{"formula": "TiAlN", "sg": "I-4m2", "case": "(100) surface, 4.2 Å film", "xc": "HSEsol", "density of states within about 0.2 eV of the Fermi level [states/eV per atom]": 0.486}
{"formula": "hexagonal Ti3Sn", "xc": "DFT-PBEsol", "density of states within about 0.2 eV of the Fermi level [states/eV per atom]": 1.078}
{"formula": "monoclinic NiTi(001) surface", "sg": "P21/m", "case": "13.9 Å film", "xc": "DFT-HSE06", "density of states within about 0.2 eV of the Fermi level [states/eV per atom]": 0.350}
{"formula": "CoPdNi2", "sg": "R3m", "xc": "DFT-HSE06", "density of states within about 0.2 eV of the Fermi level [states/eV per atom]": 0.482, "spin polarisation near the Fermi level [%]": -51.01, "largest spin moment on one atom [μB]": 2.087}
{"formula": "tetragonal SrCa2Al", "sg": "P4mm", "xc": "r²SCAN-L", "density of states within about 0.2 eV of the Fermi level [states/eV per atom]": 0.800, "mean Fermi velocity [10⁵ m/s]": 3.880}
{"formula": "CoV", "case": "slab cut parallel to the (110) plane, about 10 Å thick, with Cu for the outermost Co", "xc": "DFT-r2SCAN", "density of states within about 0.2 eV of the Fermi level [states/eV per atom]": 0.665, "spin polarisation near the Fermi level [%]": 51.99, "largest spin moment on one atom [μB]": 1.799}
{"formula": "hexagonal Ca3CuIn3Si2(10-10) surface", "sg": "P-62m", "case": "6.2 Å film", "xc": "DFT-r2SCAN", "density of states within about 0.2 eV of the Fermi level [states/eV per atom]": 0.789}
{"formula": "tetragonal GdAu2Si2", "sg": "I4/mmm", "xc": "BEEF-vdW", "density of states within about 0.2 eV of the Fermi level [states/eV per atom]": 0.364, "spin polarisation near the Fermi level [%]": -30.26, "largest spin moment on one atom [μB]": 6.713}
{"formula": "tetragonal LiPdH(110) surface", "sg": "P4/mmm", "case": "15.6 Å film", "xc": "r²SCAN-L", "density of states within about 0.2 eV of the Fermi level [states/eV per atom]": 0.152}
{"formula": "tetragonal Rh3Ni", "sg": "I4/mmm", "xc": "DFT-HSE06", "density of states within about 0.2 eV of the Fermi level [states/eV per atom]": 0.670, "spin polarisation near the Fermi level [%]": -27.37, "largest spin moment on one atom [μB]": 1.195}
{"formula": "TaNbWSi6", "sg": "Fmm2", "case": "(110) surface, 8.0 Å film", "xc": "r²SCAN+D3(BJ)-ATM", "density of states within about 0.2 eV of the Fermi level [states/eV per atom]": 0.394}
{"formula": "BaLaAu4", "case": "(11-20) film, about 7 Å thick (on the ordered crystal's own axes), with Cu for the outermost Au", "xc": "DFT-HSE06", "density of states within about 0.2 eV of the Fermi level [states/eV per atom]": 0.466}